When Cu in an interstitial position (Cu(i)) in β-silicon carbide (charge state +1, free-carrier scattering neglected) is calculated with r²SCAN + T-matrix and Boltzmann transport (remark: this method missed its lab check on dopants that give free carriers; the defect's scattering is probably a little low; may not be converged in the phonon mesh), the lattice thermal conductivity (LTC) with 1 × 10^17 defects/cm^3 at T = 300 K is 502 W/(m·K), the lattice component of the thermal conductivity at 300 K with 1 × 10¹⁸ defects per cm³ is 480 W/(m·K), the phonon contribution to the thermal conductivity at 300 K with 1 × 10¹⁹ defects per cm³ is 395 W/(m·K) and the phononic thermal conductivity at 300 K with 1 × 10²⁰ defects per cubic centimeter is 226 W/(m·K). We ran PBEsol (partly with r²SCAN force constants) + T-matrix and Boltzmann transport on a substitutional N dopant (N(C)) in cubic diamond (carbon) (charge state -1, free-carrier scattering neglected) (remark: the same calculation in r2SCAN missed its lab check on dopants that give free carriers; from a small supercell, whose images affect the defect strongly) and found that its lattice thermal conductivity (LTC) with 1 × 10^17 defects/cm^3 at T = 300 K is 2310 W/(m·K), its lattice component of the thermal conductivity at 300 K with 1 × 10¹⁸ defects per cm³ is 2240 W/(m·K), its phonon contribution to the thermal conductivity at 300 K with 1 × 10¹⁹ defects per cm³ is 1830 W/(m·K), its phononic thermal conductivity at 300 K with 1 × 10²⁰ defects per cubic centimeter is 942 W/(m·K) and its phonon thermal conductivity at 300 K and a defect density of 1 × 10²¹ cm⁻³ is 360 W/(m·K). We ran PBEsol (partly with r²SCAN force constants) + T-matrix and Boltzmann transport on H in an interstitial position (H(i)) in alpha-alumina (defect charge -1, conc. 1E20 cm-3, w/o free-carrier scattering, directional avg.) (remark: the same calculation in r2SCAN missed its lab check on dopants that give free carriers; the defect's scattering is probably a little low) and found that its 300 K lattice thermal conductivity with phonon MFPs boundary-limited to 20 nm is 11.2 W/(m·K), its 300 K lattice thermal conductivity with phonon MFPs boundary-limited to 100 nm is 18.2 W/(m·K) and its 300 K lattice thermal conductivity with phonon MFPs boundary-limited to 1000 nm is 26.8 W/(m·K). We ran HSE06 (partly with r²SCAN force constants) + T-matrix and Boltzmann transport on Ir on Si's site in diamond cubic Si (Fd-3m) (neutral, 1 unpaired electron, 1e20 defects/cm³) (remark: the same calculation in r2SCAN missed its lab check; leaves out scattering by the defect's spin or reorientation; rough, as its electronic state depends on the k-points) and found that its lattice thermal conductivity κ_L at 300 K in the mass-only approximation for defect scattering is 61.9 W/(m·K) and its LTC at 300 K with the defect modelled solely by changes in interatomic force constants is 64.6 W/(m·K). When a substitutional P impurity at the Zn site (P(Zn)) in indium gallium zinc oxide (ZnInGaO4) (No. 160) (ordered host, defect charge +3, defect density 1E20/cm³, carrier scattering of phonons omitted, direction-averaged) is calculated with PBEsol (partly with r²SCAN force constants) + T-matrix and Boltzmann transport (remark: the same calculation in r2SCAN missed its lab check on dopants that give free carriers; the defect's scattering is probably a little low; the real, disordered material conducts heat much less well), the 300 K lattice thermal conductivity with phonon MFPs boundary-limited to 20 nm is 4.11 W/(m·K), the 300 K lattice thermal conductivity with phonon MFPs boundary-limited to 100 nm is 6.48 W/(m·K) and the 300 K lattice thermal conductivity with phonon MFPs boundary-limited to 1000 nm is 10.8 W/(m·K). When Cu in an interstitial position (Cu(i)) in zinc-blende GeSi (No. 216) (ordered model, q = +1, n_def = 1×10²⁰ cm⁻³, without phonon-carrier scattering) is calculated with r²SCAN + T-matrix and Boltzmann transport (remark: this method missed its lab check on dopants that give free carriers; the real, disordered material conducts heat much less well; rough, as an atom is too loosely held to be harmonic), the lattice thermal conductivity κ_L at 300 K with the defect modeled as a massless force-constant perturbation is 82.2 W/(m·K). When Fe in an interstitial position (Fe(i)) in β-gallium oxide (charge +1, 3 unpaired electrons, no free-carrier scattering, 1e20 defects/cm³, axes b < c < a) is calculated with HSE06 (partly with r²SCAN force constants) + T-matrix and Boltzmann transport (remark: the same calculation in r2SCAN missed its lab check on dopants that give free carriers; the defect's scattering is probably a little low; leaves out scattering by the defect's spin or reorientation; rough, as an atom is too loosely held to be harmonic), the lattice contribution to the thermal conductivity parallel to a at 300 K is 9.42 W/(m·K), the b-axis lattice thermal conductivity κ_lat at 300 K is 14.9 W/(m·K) and the lattice thermal conductivity κ_L along c* at 300 K is 12.9 W/(m·K). When a substitutional Ca impurity at the Al site (Ca(Al)) in aluminum nitride (AlN) (defect charge -1, conc. 1E20 cm-3, w/o free-carrier scattering, directional avg.) is calculated with r²SCAN + T-matrix and Boltzmann transport (remark: this method missed its lab check on dopants that give free carriers; the defect's scattering is probably a little low), the LTC at 300 K with the defect modelled solely by changes in interatomic force constants is 177 W/(m·K). When a substitutional Sn impurity at the B site (Sn(B)) in cubic boron nitride (defect charge +1, concentration 1e20 cm⁻³, carrier-phonon scattering not included) is calculated with PBEsol (partly with r²SCAN force constants) + T-matrix and Boltzmann transport (remark: the same calculation in r2SCAN missed its lab check on dopants that give free carriers; from a small supercell, whose images affect the defect strongly), the lattice thermal conductivity κ_L at 300 K in the mass-only approximation for defect scattering is 336 W/(m·K). We ran r²SCAN + T-matrix and Boltzmann transport on Al in an interstitial position (Al(i)) in β-silicon nitride (defect charge +3, conc. 1E20 cm-3, w/o free-carrier scattering, directional avg.) (remark: this method missed its lab check on dopants that give free carriers; the defect's scattering is probably a little low; this method makes the pure crystal's conductivity far too high) and found that its lattice thermal conductivity κ_L at 300 K with the defect modeled as a massless force-constant perturbation is 128 W/(m·K). We ran r²SCAN + T-matrix and Boltzmann transport on S on P's site in zinc-blende AlP (F-43m) (charge +1, no free-carrier scattering, 1e20 defects/cm³) (remark: this method missed its lab check on dopants that give free carriers) and found that its lattice thermal conductivity κ_L at 300 K in the mass-only approximation for defect scattering is 106 W/(m·K).